DFT results

At the CCSD(T)//ωB97X-D3(BJ) level, the gas-phase dissociative ionization e⁻ + Ga(allyl)Me → Ga(allyl)⁺ + CH3 + 2 e⁻ (remark: not checked against measurements) shows a thermochemical threshold energy at 0 K of 8.53 eV.

At the PBE0-D3(BJ)//ωB97X-D3(BJ) level, the gas-phase dissociative ionization e⁻ + MgEt(OH) → MgEt⁺ + OH + 2 e⁻ (remark: not checked against measurements) shows a thermochemical threshold energy at 0 K of 10.95 eV.

At the PBE0-D3(BJ)//ωB97X-D3(BJ) level, the gas-phase dissociative ionization e⁻ + AsMe3 → AsMe2 + CH3⁺ + 2 e⁻ (remark: not checked against measurements) shows a thermochemical threshold energy at 0 K of 12.68 eV.

At the CCSD(T)//ωB97X-D3(BJ) level, the gas-phase dissociative ionization e⁻ + WBr4 → WBr3⁺ + Br + 2 e⁻ (remark: not checked against measurements; a ground state's spin is unsure) shows a thermochemical threshold energy at 0 K of 11.17 eV.

At the r2SCAN-D4//ωB97X-D3(BJ) level, the gas-phase dissociative ionization e⁻ + RhH(chd) → Rh(chd) + H⁺ + 2 e⁻ (chd: 1,3-cyclohexadiene) (remark: not checked against measurements) shows a thermochemical threshold energy at 0 K of 16.71 eV.

At the ωB97M-V//ωB97X-D3(BJ) level, the gas-phase dissociative electron attachment e⁻ + Hguan → (CH3)2NC(NH)NCH(CH3)2⁻ + iPr (parent molecule: N,N'-diisopropyl-N'',N''-dimethylguanidine) (remark: not checked against measurements) shows a thermochemical threshold energy at 0 K of 1.24 eV.

According to CCSD(T)//ωB97X-D3(BJ), the capture of a free electron by vapor-phase SnH3(OH) with dissociation to SnH3⁻ + OH (remark: not checked against measurements) has a thermochemical threshold energy at 0 K of 2.00 eV.

At the ωB97M-V//ωB97X-D3(BJ) level, the gas-phase ion-pair formation e⁻ + RhCp → Rh⁺ + Cp⁻ + e⁻ (remark: not checked against measurements; an atom's spin-orbit lowering may be too small) shows a thermochemical threshold energy at 0 K of 8.62 eV.

At the ωB97M-V//ωB97X-D3(BJ) level, gas-phase H⁺ formation via e⁻ + CHF=CF → H⁺ + C2F2 + 2e⁻ (parent molecule: 1,2-difluorovinyl radical) (remark: not checked against measurements) shows a thermochemical threshold energy at 0 K of 16.12 eV.

According to ωB97M-V//ωB97X-D3(BJ), the gas-phase dissociative ionization e⁻ + NEtMe → MeN=CH2 + CH3⁺ + 2 e⁻ (parent molecule: ethylmethylaminyl radical) (remark: not checked against measurements) has a thermochemical threshold energy at 0 K of 10.78 eV.

According to B2GP-PLYP-D3(BJ)//ωB97X-D3(BJ), the electron-induced loss of a singly charged iodine cation from gas-phase RhI4 leaving neutral RhI3 and 2 free electrons (remark: not checked against measurements; includes a large, rough spin-orbit shift; a ground state's spin is unsure) has a thermochemical threshold energy at 0 K of 11.78 eV.

At the B2GP-PLYP-D3(BJ)//ωB97X-D3(BJ) level, the gas-phase dissociative ionization e⁻ + TaF4(OtBu) → TaF3(OtBu) + F⁺ + 2 e⁻ (remark: not checked against measurements) shows a thermochemical threshold energy at 0 K of 23.50 eV.

According to r2SCAN-D4//ωB97X-D3(BJ), the gas-phase dissociative electron attachment e⁻ + SiH2(CO) → SiH(CO) + H⁻ (remark: not checked against measurements) has a thermochemical threshold energy at 0 K of 2.16 eV.

At the ωB97M-V//ωB97X-D3(BJ) level, dissociative electron attachment to gas-phase SiH2Br2 yielding SiH2Br⁻ + Br (remark: not checked against measurements) shows a thermochemical threshold energy at 0 K of 1.84 eV.

At the r2SCAN-D4//ωB97X-D3(BJ) level, the gas-phase dissociative electron attachment e⁻ + CHF2CF2CHF2 → CHF2CF2⁻ + CHF2 (parent molecule: 1,1,2,2,3,3-hexafluoropropane) (remark: not checked against measurements) shows a thermochemical threshold energy at 0 K of 2.21 eV.

At the PBE0-D3(BJ)//ωB97X-D3(BJ) level, the gas-phase dissociative ionization e⁻ + AlCl2(OSiMe3) → AlCl2⁺ + OSiMe3 + 2 e⁻ (remark: not checked against measurements) shows a thermochemical threshold energy at 0 K of 13.38 eV.